Computed values

Compound, System, Functional, Remark, "E_rem, lowest value among the sites found, any ligands sourced from the surface [eV]"
"initially bare Si(100), with buckled dimers (p(2×2)), after adsorbing 10.2 Br per nm²", "removal of one surface atom as SiBr3(g), 1.18 nm² cell", RPBE//r2SCAN+rVV10, "not checked against measurements; a rebuilt layer, which a real surface needn't reach; an upper bound", 1.08